At the DLPNO-CCSD(T)/CBS//B3LYP-D4 plus ωB97M-V/SMD solvation level, the aqueous oxidation of the Si-H bond of Si(OSiH3)(SiH3)(OH)-H (a cluster model of silicon with oxygen) by HO2⁻ (1 M etchant, +3 explicit H2O, multi-step oxidation) (remark: this method missed its lab check) shows a Δ‡G at 25 °C (greatest increase from the reactants or any preceding local minimum) of 43.3 kJ mol⁻¹ and a log10 of the Eyring rate constant per bond (s⁻¹) at 25 °C and 1 M etchant of 5.2.

According to LC-ωPBE-D3(BJ)/SMD//B3LYP-D4, Ge–Si bond cleavage in GeH2(SiH3)-SiH3 (SiGe cluster model) by OH⁻ and N(CH3)4⁺ in aqueous solution (direct reaction with 1 M pre-associated etchant without forming an adduct, 3 extra explicit solvent waters) (remark: this method missed its lab check; ωB97M-V's barriers for Ge and SiGe are far above those from measured etch rates) has a Δ‡G at 25 °C (greatest increase from the reactants or any preceding local minimum) of 123.2 kJ mol⁻¹ and a log₁₀(k_TST/s⁻¹) per bond (25 °C, [preassociated etchant] = 1 M) of -8.8.

At the ωB97M-V/SMD//B3LYP-D4 level, Ge-Si bond oxidation in an aqueous medium with HO2⁻ as the oxidant (SiGe represented by a GeH(GeH3)2-SiH3 cluster) (3 additional explicit waters, etchant concentration 1 mol L⁻¹, via a stepwise oxidation mechanism, not the lowest route located) (remark: this method missed its lab check; ωB97M-V's barriers for Ge and SiGe are far above those from measured etch rates) shows a Δ‡G at 25 °C (greatest increase from the reactants or any preceding local minimum) of 50.7 kJ mol⁻¹.

At the PBE0-D3(BJ)/SMD//B3LYP-D4 level, the reaction of HF with YCl2(H2O)–OY(OH)2(H2O) (model compound for Y2O3) that cleaves the Y–O linkage in aqueous solution (with 3 more explicit water molecules and 1 mol dm⁻³ etchant, entering group attaches to the metal first, not the most favourable route found) (remark: this method missed its lab check; the metal has fewer neighbors than in many solids, so may react far more easily than its film; the metal may hold too few waters; ωB97M-V's barriers on metals are below measured ones; forms with a further bridge, which can be much lower, were left out) shows a Δ‡G at 25 °C (greatest increase from the reactants or any preceding local minimum) of 39.4 kJ mol⁻¹.

At the ωB97M-V/SMD//B3LYP-D4 level, the aqueous cleavage of the Si-N bond of Si(NH2)3-NH2 (a cluster model of silicon nitride) by HF2⁻ with NH4⁺ (3 further explicit waters, etchant at 1 mol/L, its parts already together, an alternative to the lowest path found, associative path) (remark: this method missed its lab check; ωB97M-V's Si-N barriers are far below those from measured etch rates) shows a Δ‡G at 25 °C (greatest increase from the reactants or any preceding local minimum) of 30.3 kJ mol⁻¹.

According to ωB97M-V/SMD//B3LYP-D4, the aqueous cleavage of the Ge-Si bond of Ge(OH)3-SiH3 (a cluster model of SiGe) by water (3 further explicit waters, in pure water, associative path) (remark: this method missed its lab check; ωB97M-V's barriers for Ge and SiGe are far above those from measured etch rates) has a Δ‡G at 25 °C (greatest increase from the reactants or any preceding local minimum) of 171.9 kJ mol⁻¹ and a log10 of the Eyring rate constant per bond (s⁻¹) in pure water at 25 °C of -17.3.

At the ωB97M-V/SMD//B3LYP-D4 level, the aqueous cleavage of the Ge-Ge bond of GeHF2-GeH3 (a cluster model of germanium) by HF (3 further explicit waters, etchant at 1 mol/L, associative path) (remark: this method missed its lab check; the vibrations don't confirm a saddle; ωB97M-V's barriers for Ge and SiGe are far above those from measured etch rates) shows a Δ‡G at 25 °C (greatest increase from the reactants or any preceding local minimum) of 161.4 kJ mol⁻¹, a log10 of the Eyring rate constant per bond (s⁻¹) at 25 °C and 1 M etchant of -15.5 and a log_10 of the second-order transition-state theory rate constant per bond in M⁻¹ s⁻¹ (25 °C, dilute limit) of -15.5.

According to ωB97M-V/SMD//B3LYP-D4, the Ge-Ge bond oxidation by aqueous H2O2 in wet etching of germanium (modeled as a Ge(GeH3)F2-GeH3 cluster) (1 M etchant, +3 explicit H2O, multi-step oxidation) (remark: this method missed its lab check; ωB97M-V's barriers for Ge and SiGe are far above those from measured etch rates) has a Δ‡G at 25 °C (greatest increase from the reactants or any preceding local minimum) of 118.7 kJ mol⁻¹, a log10 of the Eyring rate constant per bond (s⁻¹) at 25 °C and 1 M etchant of -8.0 and a log_10 of the second-order transition-state theory rate constant per bond in M⁻¹ s⁻¹ (25 °C, dilute limit) of -8.0.

According to LC-ωPBE-D3(BJ)/SMD//B3LYP-D4, the oxidation of the Si–Si bond in the silicon cluster model Si(OH)3-SiH3 by ClO⁻ in aqueous solution (3 additional explicit water molecules, 1 M etchant, single-step oxidation) (remark: this method missed its lab check) has a Δ‡G at 25 °C (greatest increase from the reactants or any preceding local minimum) of 43.5 kJ mol⁻¹ and a log10 of the Eyring rate constant per bond (s⁻¹) at 25 °C and 1 M etchant of 5.2.

According to DLPNO-CCSD(T)/CBS//B3LYP-D4 plus ωB97M-V/SMD solvation, the aqueous cleavage of the Si-Si bond of SiH3-SiH3 (a cluster model of silicon) by HF with acetic acid (3 further explicit waters, etchant at 1 mol/L, its parts already together, direct path with no adduct) (remark: this method missed its lab check) has a Δ‡G at 25 °C (greatest increase from the reactants or any preceding local minimum) of 114.0 kJ mol⁻¹ and a log₁₀(k_TST/s⁻¹) per bond (25 °C, [preassociated etchant] = 1 M) of -7.2.

At the ωB97M-V/SMD//B3LYP-D4 level, the aqueous cleavage of the Ge-Ge bond of GeH3-GeH3 (a cluster model of germanium) by HF2⁻ (adduct-free direct pathway, 1 M etchant, 3 added explicit waters) (remark: this method missed its lab check; rough, as its top isn't a saddle; ωB97M-V's barriers for Ge and SiGe are far above those from measured etch rates) shows a Δ‡G at 25 °C (greatest increase from the reactants or any preceding local minimum) of 145.1 kJ mol⁻¹, a log10 of the Eyring rate constant per bond (s⁻¹) at 25 °C and 1 M etchant of -12.6 and a log_10 of the second-order transition-state theory rate constant per bond in M⁻¹ s⁻¹ (25 °C, dilute limit) of -12.6.

According to ωB97M-V/C-PCM//B3LYP-D4, the aqueous oxidation of the Si-Si bond of Si(BH3⁻)(SiH3)(OH)-SiH3 (a cluster model of silicon with boron) by peracetic acid (3 additional explicit water molecules, 1 M etchant, single-step oxidation) (remark: this method missed its lab check) has a Δ‡G at 25 °C (greatest increase from the reactants or any preceding local minimum) of 108.3 kJ mol⁻¹ and a log10 of the Eyring rate constant per bond (s⁻¹) at 25 °C and 1 M etchant of -6.2.